First-principles data

Q: What does r2SCAN+rVV10 with HSE06 band edges give for Se_Te in monoclinic Mg3Te2Se [Cc] (site at 0.39 0.25 0.64, multiplicity 4, Wyckoff letter a)?
A: The (0/1+) charge transition level above the VBM is 0.13 eV and the (0/1+) charge transition level below the CBM is 3.07 eV.

Task: estimate the r2SCAN with HSE06 band edges result for V_Cd in orthorhombic Cu2CdSiTe2S2 [Fmm2].
Answer: (1-/0) charge transition level above the VBM 0.05 eV, (1-/0) charge transition level below the CBM 1.12 eV, (2-/1-) charge transition level above the VBM 0.21 eV and (2-/1-) charge transition level below the CBM 0.96 eV

Task: estimate the DFT-HSE06 result for F on O's site in Ba6SnNb4O18 [R-3m] (site 18h at 0.16 0.84 0.53) (remark: further charges may be stable).
Answer: (0/1+) charge transition level above the VBM 4.05 eV and (0/1+) charge transition level below the CBM 0.72 eV

Task: estimate the DFT-HSE06 result for V_S in rhombohedral HfS2 [R-3m] (on the 6c site with fractional coordinates (0, 0, 0.21)) (remark: further charges may be stable).
Answer: (1+/2+) charge transition level above the VBM 1.48 eV and (1+/2+) charge transition level below the CBM 0.34 eV

Q: What does DD-RSH-CAM give for C_N in orthorhombic Li6NBr3 [Ibca] (site at 0 0 0, multiplicity 8, Wyckoff letter a)?
A: The (0/1+) charge transition level above the VBM is 2.32 eV, the (0/1+) charge transition level below the CBM is 2.63 eV, the (1-/0) charge transition level above the VBM is 3.67 eV and the (1-/0) charge transition level below the CBM is 1.28 eV.

Q: What does r2SCAN+rVV10 with HSE06 band edges give for interstitial Ca in Ca4Bi2O [I4/mmm] (remark: further charges may be stable)?
A: The (1+/2+) charge transition level above the VBM is 1.40 eV, the (1+/2+) charge transition level below the CBM is 0.02 eV, the (0/1+) charge transition level above the VBM is 1.42 eV and the (0/1+) charge transition level below the CBM is 0.01 eV.

Task: estimate the DFT-HSE06 result for interstitial Ba in hexagonal antiperovskite Ba3SbN [P63/mmc] (remark: further charges may be stable).
Answer: (1+/2+) charge transition level above the VBM 0.73 eV and (1+/2+) charge transition level below the CBM 0.70 eV

Task: estimate the DD-RSH-CAM result for V_Cu in rhombohedral Cu6Hg3As4S12 [R3] (site 9b, x/a = 0.03, y/b = 0.6, z/c = 0) (remark: further charges may be stable).
Answer: (1-/1+) charge transition level above the VBM 0.06 eV and (1-/1+) charge transition level below the CBM 1.45 eV

Task: estimate the DFT-r2SCAN result for the Al_Ti–N_O complex in anatase TiO2 [I4_1/amd].
Answer: (1+/4+) charge transition level above the VBM 1.48 eV and (2-/1+) charge transition level above the VBM 1.57 eV

Q: What does r2SCAN+rVV10 with HSE06 band edges give for V_Pt in alpha-PtO2 [P6_3mc] (remark: further charges may be stable)?
A: The (1-/0) charge transition level above the VBM is 0.84 eV, the (1-/0) charge transition level below the CBM is 2.21 eV, the (2-/1-) charge transition level above the VBM is 2.41 eV, the (2-/1-) charge transition level below the CBM is 0.64 eV, the (3-/2-) charge transition level above the VBM is 2.99 eV and the (3-/2-) charge transition level below the CBM is 0.05 eV.

Q: What does r2SCAN with HSE06 band edges give for O_S in tetragonal LaCuOS [P4/nmm]?
A: The (2-/0) charge transition level above the VBM is 1.84 eV and the (2-/0) charge transition level below the CBM is 1.05 eV.

Q: What does DD-RSH-CAM give for Zr_La in orthorhombic LaCuHf2N4 [Cmcm] (remark: further charges may be stable)?
A: The (0/1+) charge transition level above the VBM is 1.02 eV and the (0/1+) charge transition level below the CBM is 0.00 eV.

Task: estimate the DFT-HSE06 result for In_Cd in orthorhombic Cd4Se3S [Pmn2_1] (site at 0 0.83 0.48, multiplicity 2, Wyckoff letter a).
Answer: (0/1+) charge transition level above the VBM 1.70 eV and (0/1+) charge transition level below the CBM 0.02 eV

Task: estimate the r2SCAN+rVV10 with HSE06 band edges result for Bi on Sn's site in BiSnBS4 [P21] (remark: further charges may be stable).
Answer: (1-/1+) charge transition level above the VBM 1.54 eV and (1-/1+) charge transition level below the CBM 0.51 eV

Task: estimate the DFT-HSE06 result for Si_i in beta-Si3N4.
Answer: (4-/3-) charge transition level above the VBM 5.49 eV and (4-/3-) charge transition level below the CBM 0.28 eV

Q: What does r2SCAN+rVV10 with HSE06 band edges give for V_N in orthorhombic C4H7ClN2Na2O4S [Imma]?
A: The (0/1+) charge transition level above the VBM is 1.21 eV, the (0/1+) charge transition level below the CBM is 2.64 eV, the (1-/0) charge transition level above the VBM is 2.77 eV and the (1-/0) charge transition level below the CBM is 1.08 eV.

Task: estimate the DFT-HSE06 result for V_Mg in orthorhombic MgHg2Se3 [Imm2].
Answer: (2+/4+) charge transition level above the VBM 0.31 eV, (2+/4+) charge transition level below the CBM 0.66 eV, (0/2+) charge transition level above the VBM 0.60 eV, (0/2+) charge transition level below the CBM 0.37 eV, (2-/0) charge transition level above the VBM 0.66 eV and (2-/0) charge transition level below the CBM 0.31 eV

Q: What does DFT-HSE06 give for In_Cd in trigonal MgCdSe2 [P3m1] (remark: further charges may be stable)?
A: The (0/1+) charge transition level above the VBM is 2.33 eV and the (0/1+) charge transition level below the CBM is 0.04 eV.

Q: What does DFT-r2SCAN give for the Mg_Hf–Ti_Hf complex in orthorhombic HfO2 [Pca2_1] (remark: the host may rearrange around Mg_Hf–Ti_Hf(0))?
A: The (2-/0) charge transition level above the VBM is 0.63 eV.

Task: estimate the r2SCAN with HSE06 band edges result for F on S's site in CuZn2GaS4 [I-42m].
Answer: (1-/1+) charge transition level above the VBM 1.72 eV and (1-/1+) charge transition level below the CBM 0.91 eV

Task: estimate the DD-RSH-CAM result for H_i in cubic MgCd7Te8 [F-43m].
Answer: (1-/1+) charge transition level above the VBM 1.37 eV and (1-/1+) charge transition level below the CBM 0.82 eV

Task: estimate the DD-RSH-CAM result for Cd_Ag in monoclinic Ag2SeO3 [P2_1/c] (4e site (0.23, 0.08, 0.13)).
Answer: (1-/1+) charge transition level above the VBM 4.04 eV and (1-/1+) charge transition level below the CBM 0.56 eV

Task: estimate the r2SCAN with HSE06 band edges result for Si_P in tetragonal ZnP4 [P4_12_12] (site 8b, x/a = 0.07, y/b = 0.68, z/c = 0.8).
Answer: (1-/0) charge transition level above the VBM 0.01 eV and (1-/0) charge transition level below the CBM 1.54 eV

Q: What does r2SCAN with HSE06 band edges give for N on O's site in Bi12SiO20 [I23] (site 8c at 0.2 0.2 0.2) (remark: further charges may be stable)?
A: The (1-/3+) charge transition level above the VBM is 1.21 eV and the (1-/3+) charge transition level below the CBM is 2.40 eV.

Q: What does DFT-HSE06 give for K on Cd's site in KCdSb [P4/nmm]?
A: The (1-/0) charge transition level above the VBM is 0.03 eV and the (1-/0) charge transition level below the CBM is 0.34 eV.

Q: What does DFT-HSE06 give for As_S in orthorhombic SrS3 [Aea2] (site at 0 0 0.46, multiplicity 4, Wyckoff letter a)?
A: The (1-/0) charge transition level above the VBM is 0.94 eV and the (1-/0) charge transition level below the CBM is 1.09 eV.

Q: What does DFT-HSE06 give for Se_Ga in chalcopyrite CuGaSe2?
A: The (0/1+) charge transition level above the VBM is 0.39 eV, the (0/1+) charge transition level below the CBM is 1.03 eV, the (1-/0) charge transition level above the VBM is 0.68 eV and the (1-/0) charge transition level below the CBM is 0.74 eV.

Q: What does r2SCAN+rVV10 with HSE06 band edges give for K_Ba in orthorhombic BaThBr6 [Pmma] (remark: further charges may be stable)?
A: The (1-/0) charge transition level above the VBM is 0.93 eV and the (1-/0) charge transition level below the CBM is 3.06 eV.

Task: estimate the DD-RSH-CAM result for Br on Se's site in PtSnSe [Pca21] (remark: further charges may be stable).
Answer: (0/1+) charge transition level above the VBM 0.46 eV and (0/1+) charge transition level below the CBM 0.00 eV

Q: What does DD-RSH-CAM give for Al_Ge in tetragonal CuAlGeS4 [I-4] (remark: further charges may be stable)?
A: The (1-/0) charge transition level above the VBM is 1.66 eV and the (1-/0) charge transition level below the CBM is 2.01 eV.

Task: estimate the r2SCAN with HSE06 band edges result for interstitial H in SrZnF4 [I41/a].
Answer: (1-/1+) charge transition level above the VBM 5.29 eV and (1-/1+) charge transition level below the CBM 2.31 eV

Q: What does r2SCAN+rVV10 with HSE06 band edges give for F on Se's site in AgGaP2Se6 [P-31c]?
A: The (1-/1+) charge transition level above the VBM is 0.72 eV and the (1-/1+) charge transition level below the CBM is 0.64 eV.